DFT results

lone Zn ad-atom on Ta(110) by r²SCAN+rVV10 => d_min(adatom–Ta) at the saddle point of the lowest-energy hopping path 2.63 Å, vertical distance above the clean surface's outermost atom at the saddle of the minimum-barrier hop 2.13 Å, Bader charge at the transition state of the lowest-barrier hop -0.17 e, magnitude of the adatom's Hirshfeld magnetic moment (spin only) at the easiest hop's transition state 0.00 μB